DFT results

When the (110) surface plane of Co-Pd compound CoPd$_2$ [Immm, no. 71] (10.9 Å thick layer) is calculated with r²SCAN, the mean distance to the closest neighbouring atom is 2.608 Å, the geometric slab thickness excluding atomic radii is 8.820 Å and the shortest interatomic contact is 2.559 Å.
When a neutral missing strontium atom in Sr-Ca-Zn compound Sr$_2$CaZn$_9$ [C2/m, no. 12] (36-atom supercell, referenced to the pure elements) is calculated with HSE (remark: doubtful: it includes the strain energy of another functional's geometry), the E$_f$ is 1.2 eV.
We ran GGA-PBEsol on the La-Fe-Sn compound LaFeSn$_3$ [I4mm, no. 107] and found that its formation enthalpy is -0.4 eV per atom.
When a neutral Sc vacancy (site 3 of 3) in Sc8C5 [C2/m] (26-atom cell, Sc-rich) is calculated with LDA (remark: doubtful: it includes the strain energy of another functional's geometry), the E$_f$ is 4.5 eV.
We ran r2SCAN+SOC on zirconium incorporated on the niobium sublattice (15-fold site) in Nb-Al-Sn compound Nb$_5$AlSn$_2$ [C2/c, no. 15] (substitution level 1/20) (remark: doubtful: it includes the strain energy of another functional's geometry) and found that its substitution energy is -0.4 eV.
When Rb4Au2O [C2/m] is calculated with vdW-DF-cx, the calculated bandgap is 0.6 eV.
When the neutral hydrogen interstitial in cobalt platinum nickel silicide (CoPt$_4$Ni$_3$Si$_4$) [Pm, no. 6] (24-site supercell) is calculated with HISS, the mean density of states in a window of roughly ±0.4 eV centred on E$_F$ is 0.138 states/eV per atom.
When a neutral missing iron atom (site 2 of 3) in iron cobalt silicide (Fe$_5$Co$_6$Si) [Immm, no. 71] (24-site supercell) is calculated with r2SCAN+rVV10, the mean density of states in a window of roughly ±0.4 eV centred on E$_F$ is 0.365 states/eV per atom, the electron spin polarization in an energy window around E$_F$ is -11.49 %, the total spin moment per cell is 44.17 μ_B and the maximum site-projected spin moment is 3.053 μ_B.
We ran GGA-PBEsol on Nb$_4$Se$_3$S$_3$ [Pm, no. 6] and found that its mean density of states in a window of roughly ±0.4 eV centred on E$_F$ is 0.458 states/eV per atom, its shear modulus (VRH average) is 50.95 GPa, its Hill-averaged Young's modulus is 129.1 GPa, its Poisson's ratio ν$_H$ in the Hill approximation is 0.267, its polycrystalline longitudinal sound velocity is 5.029 km/s and its aggregate shear-wave velocity V$_S$ is 2.835 km/s.
When a neutral missing tellurium atom (site 2 of 4) in lead cadmium telluride (Pb$_6$CdTe$_7$) [I4/mmm, no. 139] (28-atom supercell, referenced to the pure elements) is calculated with PET-OMat-S (machine-learned potential), the E$_f$ is 1.6 eV.
When gamma titanium monoaluminide is calculated with LDA, the mean density of states in a window of roughly ±0.4 eV centred on E$_F$ is 0.891 states/eV per atom.
When the (11-20) surface of TiAuAl [P63/mmc] (4.4 Å film) is calculated with HSE12s (remark: doubtful: it includes the strain energy of another functional's geometry), the surface energy per unit area is 1.7 J/m².
We ran optB88-vdW on the (010) surface plane of strontium calcium gallium germanide (Sr$_2$CaGa$_2$Ge$_2$) [Immm, no. 71] (11.6 Å thick layer) and found that its WF is 3.5 eV.
When neutral antisite silver on the zinc sublattice (site 1 of 2) in Ag-Cu-Zn compound AgCuZn$_2$ [I$\bar{4}$m2, no. 119] (36-site supercell) is calculated with GGA-PBEsol, the mean density of states in a window of roughly ±0.4 eV centred on E$_F$ is 0.242 states/eV per atom.
When strontium titanium trioxide [Imma, no. 74] is calculated with evGW@r2SCAN, the calculated largest energy gap near the Fermi level is 4.152 eV and the calculated energy gap between occupied and unoccupied states is 4.152 eV. In experiments on SrTiO3 (perovskite), the band gap is 3.2 eV (approximate value).
When silver on a lattice site (14-fold site) in omega-phase titanium (substitution level 1/36) is calculated with LDA (remark: doubtful: the average over energy may be far from the value at the Fermi level itself, and can even change the other way), the mean density of states in a window of roughly ±0.4 eV centred on E$_F$ is 1.223 states/eV per atom.
We ran HSE on phosphorus incorporated on the sulfur sublattice (site 4 of 4) in Hg$_2$ZnS$_2$Se [Cm, no. 8] (substitution level 1/12) (remark: doubtful: it includes the strain energy of another functional's geometry) and found that its substitution energy is 2.1 eV.
When iron aluminum silicide (Fe$_5$AlSi$_4$) [P4/mmm, no. 123] is calculated with GGA-PBEsol, the mean density of states in a window of roughly ±0.2 eV centred on E$_F$ is 0.356 states/eV per atom, the shear modulus (VRH average) is 142.8 GPa, the Hill-averaged Young's modulus is 358.3 GPa, the elastic constant C$_{11}$ is 457.8 GPa, the elastic constant C$_{12}$ is 140.1 GPa and the elastic constant C$_{13}$ is 138.1 GPa.
We ran OFR2 on a neutral Ar interstitial in ScSb [P63/mmc] (32-atom cell, Sb-rich) (remark: doubtful: it includes the strain energy of another functional's geometry) and found that its E$_f$ is 6.1 eV.
We ran HLE17 on MgCd$_3$Te$_3$Se [R3m, no. 160] and found that its direction-averaged hole mass m$_h$ (harmonic mean) is 0.364 mₑ.
We ran GGA-PBEsol on the (101) surface plane of Y-Sc-Ir compound YSc$_4$Ir$_5$ [P4/mmm, no. 123] (9.5 Å thick layer) and found that its WF is 3.5 eV.
We ran r²SCAN on S substituting for Te in Cu2HgSiSe2Te2 [C2] (1 in 8) and found that its cell length a is 12.62 Å, its unit cell dimension b is 5.930 Å, its c-axis lattice parameter is 5.910 Å, its average bond length at the dopant site (4 nearest neighbors) is 2.396 Å and its per-atom volume change ΔV/V$_0$ is -2.181 %.
When niobium incorporated on the neptunium sublattice in neptunium phosphide [Fm$\bar{3}$m, no. 225] (substitution level 1/16) is calculated with LDA, the mean density of states in a window of roughly ±0.4 eV centred on E$_F$ is 2.874 states/eV per atom, the electron spin polarization in an energy window around E$_F$ is 79.35 %, the total spin moment per cell is 51.38 μ_B and the maximum site-projected spin moment is 3.024 μ_B.
When Cu$_2$PS$_4$ [I$\bar{4}$2m, no. 121] is calculated with GGA-PBEsol, the bulk modulus K is 47 GPa.